Task: estimate the rev-vdW-DF2 result for WS3 (tungsten trisulfide) [Pm-3m] (under 3 GPa pressure).
Answer: volume per atom 24.7 A^3/atom